{"compound": "CrMoN2", "space_group": "#194", "system": "(10-10) surface, t_film = 9.6 Å", "method": "PET-OMat-S (machine-learned potential)", "surface energy [J/m2]": 1.76}
{"compound": "SnPb2SiCGe3", "space_group": "#38", "system": "(010) surface, t_film = 16.6 Å", "method": "PET-OMat-S (machine-learned potential)", "surface energy [J/m2]": 0.63}
{"compound": "rubidium auride (RbAu)", "space_group": "#221", "system": "Pt at the Au position (Pt_Au), 25% Pt-doped", "method": "PBEsol", "lattice constant a [Å]": 3.970, "mean distance from the doped site to its 8 nearest neighbours [Å]": 3.438, "change in volume per atom [%]": -4.378}
{"compound": "RuCoAl4", "space_group": "#166", "system": "Ge at the Al position (Ge_Al) (4-fold site), 25% Ge-doped", "method": "r²SCAN", "density of states within about 0.4 eV of the Fermi level [states/eV per atom]": 0.459}